Computed values

tetragonal indium(II) sulfide (I4/mcm, #140) | DFT-PBE | formation enthalpy: -0.47 eV/atom; vs expt.: InS (Pnnm): formation enthalpy = -138.1 kJ/mol (298.15 K)
YSc2In3N6 (C2/m), -0.8% uniaxial strain along [010] | PET-OMAD-S (machine-learned potential) | volume: 12.4 Å³/atom
trigonal HgZn5Se5Te (P3m1, #156) | Stillinger-Weber (force field) | minimum optical phonon frequency ω_min at the Γ point (imaginary modes negative): 30.29 cm-1
rhombohedral V3Na2Cl8 (R-3m, #166) | DFT-PBE (remark: not the ground state) | net magnetic moment μ: 0.69 μB per atom